When a MgAuZn2(100) slab [I-4m2] (film 8.1 angstroms in thickness) is calculated with PET-MAD-S 1.6 (machine-learned potential), the surface energy σ is 1.01 J/m². We ran DFT (PBEsol) on the (001) surface of TiNiAl2 [Cmcm] (15.6 Å film) and found that its density of states within about 0.2 eV of the Fermi energy is 0.742 states/eV per atom. When a free-standing 2D crystal of InGeTe3 [R-3] (1-layer slab) is calculated with rVV10, the ΔE_f is -0.06 eV/atom. We ran PET-OMAD-S (machine-learned potential) on Hf4Cu3AgGe8 [I-42m] and found that its G_VRH is 64.24 GPa, its Young's modulus E in the Hill approximation is 163.8 GPa, its highest Γ-point phonon frequency of the simulation cell is 245.0 cm^-1, its enthalpy of mixing ΔH_mix from the P4/nmm end members HfCuGe2 and HfAgGe2 is 13.71 meV atom⁻¹, its Poisson's ratio (Hill) is 0.275 and its polycrystalline P-wave velocity is 4.505 km/s. When a neutral V_F center (2-fold site) in Rb2KPdF6 [I4/m] (30-atom simulation cell) is calculated with r2SCAN meta-GGA, the maximum host-atom displacement is 0.638 Å. When a neutral Al_Ir center in RuIrNi2Al4 [R-3m] (pure-element reservoirs, 32-atom supercell) is calculated with OFR2 (remark: doubtful: it includes the strain energy of another functional's geometry), the formation energy is 2.25 eV. We ran MACE-MPA-0 (machine-learned potential) on Ni2Ge [P-62m] and found that its ΔE_f is -0.30 eV/atom. In the lab, Ni2Ge (Pnma) shows a formation enthalpy of -110.1 kJ/mol, or -0.3804 eV/atom. When La3RhPt2In3 [P-62m] is calculated with r2SCAN meta-GGA, the density of states within about 0.2 eV of the Fermi energy is 0.729 states/eV per atom. When Ta5Fe [P4/mmm] is calculated with PBEsol+DMFT, the maximum dynamically screened moment of a d shell in the paramagnetic state is 0.410 μ_B, the max. instantaneous d moment is 1.804 μ_B and the quasiparticle mass enhancement 1/Z is 1.173. We ran r2SCAN+D4 on SrZnBiH [P3m1] and found that its volume per atom is 22.2 Å^3/atom. We ran r2SCAN+rVV10 on Hf substituting for W in scheelite SrWO4 [I41/a] (25% Hf) (remark: doubtful: the cells may differ in a second way, such as a distortion that only some of them made, so their differences needn't come from the stated change) and found that its max. atomic spin moment m_s is 0.759 μ_B. When a Re_In center in InN [F-43m] (1 out of 16) is calculated with HSE06 hybrid DFT (remark: doubtful: the moment doesn't fit the electron count, so bands are partly filled on this k-mesh), the calculated largest energy gap near the Fermi level is 0.579 eV, the calculated ε(lowest unoccupied) − ε(highest occupied) is 0.000 eV, the total magnetic moment per cell is 1.75 μ_B and the max. atomic spin moment m_s is 1.441 μ_B. Measurements on undoped InN (zincblende, F-43m) find a band gap of 0.61 eV (direct). We ran DFT (PBEsol) on Ba2MgF6 [P-3m1] and found that its electron effective mass m* is 0.83 m0. We ran PBEsol+DMFT on the (100) surface of CaNiO3 [I4/mcm] (5.0 Å film) and found that its maximum dynamically screened moment of a d shell in the paramagnetic state is 0.041 μ_B and its max. instantaneous d moment is 1.274 μ_B. When a neutral V_Mo center (8-fold site) in Mo5Cr4 [I4/mmm] (27-atom supercell, Cr-rich conditions) is calculated with SevenNet-l3i5 (machine-learned potential), the formation energy is 2.15 eV. We ran HISS on CdZn2O3 [I-4m2] and found that its calculated band-gap energy is 2.54 eV. We ran TM on Ti3In2 [R-3m] and found that its density of states within about 0.2 eV of the Fermi energy is 0.853 states/eV per atom, its spin polarization P close to the Fermi level is -30.07 % and its max. atomic spin moment m_s is 0.622 μ_B. We ran HSE06 hybrid DFT on a Mo_Fe center in FeAuZn [P4/nmm] (1 out of 8) and found that its density of states within about 0.4 eV of the Fermi energy is 0.311 states/eV per atom, its spin polarization P close to the Fermi level is -30.68 % and its max. atomic spin moment m_s is 3.245 μ_B. When a Mn5FeCo4(110) slab [P4/mmm] (film 7.9 angstroms in thickness) is calculated with DFT (PBEsol) (remark: doubtful), the density of states within about 0.2 eV of the Fermi energy is 1.070 states/eV per atom, the spin polarization P close to the Fermi level is 30.26 % and the max. atomic spin moment m_s is 3.185 μ_B. We ran r2SCAN+rVV10+SOC on a W_Ta center (site 2 of 2) in Ta3Ti2VC6 [P-1] (1 out of 6) and found that its density of states within about 0.4 eV of the Fermi energy is 0.352 states/eV per atom. We ran DFT (PBEsol) on Sn substituting for Sc in SrSc2O4 [Fd-3m] (1 in 8) and found that its substitution energy is 6.12 eV. We ran r2SCAN meta-GGA on Al substituting for P (site 1 of 5) in BeP2 [C2/c] (1 in 16) and found that its lattice constant a is 10.02 Å, its b is 10.23 Å, its c-axis lattice parameter is 7.898 Å, its average bond length at the dopant site (4 nearest neighbors) is 2.364 Å and its ΔV/V (per-atom volumes) is 2.057 %. When Ru substituting for Si in Si2CN4 [Aea2] (1 in 8) is calculated with HSE06 hybrid DFT, the lattice constant a is 7.236 Å, the b is 5.550 Å, the c-axis lattice parameter is 4.896 Å, the average bond length at the dopant site (4 nearest neighbors) is 1.925 Å and the ΔV/V (per-atom volumes) is -0.251 %. When a sheet of WSTe [Imm2] (2 layers) is calculated with optB88-vdW, the CBM depth below vacuum is 3.82 eV. We ran DFT-LDA on Pd2In3 [P-3m1] and found that its density of states within about 0.4 eV of the Fermi energy is 0.276 states/eV per atom. We ran r2SCAN meta-GGA on ordered Ta0.5Nb0.5Ni5 [P-1] and found that its ΔE_f is -0.18 eV/atom. We ran N12 on L12 TiPd3 and found that its density of states within about 0.4 eV of the Fermi energy is 0.945 states/eV per atom. When a neutral O_i center in Ge3Sb2Se3Te3 [P1] (pure-element reservoirs, 33-atom supercell) is calculated with HSE06 hybrid DFT (remark: doubtful: it includes the strain energy of another functional's geometry), the formation energy is -0.90 eV. We ran r2SCAN meta-GGA on Ga4PAs3 [Pm] and found that its lattice constant a is 6.874 Å, its b is 3.968 Å and its c-axis lattice parameter is 13.16 Å. We ran DFT (PBEsol) on a GdAg2(101) slab [I4/mmm] (film 13.7 angstroms in thickness) and found that its surface energy σ is 1.34 J/m². We ran DFT-LDA on an Ag2PbBr4(110) slab [C2/m] (film 12.7 angstroms in thickness) and found that its CBM depth below vacuum is 4.20 eV. We ran PET-OMAD-S (machine-learned potential) on a Cu_Au center in Sc3NiAu2 [P4/mmm] (1 out of 8) and found that its substitution energy is 1.04 eV.